When tetragonal Nb3MoCo12 in P4/mmm is calculated with LDA, the DOS near EF (about ±0.4 eV) is 1.040 states/eV per atom.

We ran LDA on hexagonal ScBN2 in P-6m2 and found that its DOS near EF (about ±0.4 eV) is 0.283 states/eV per atom.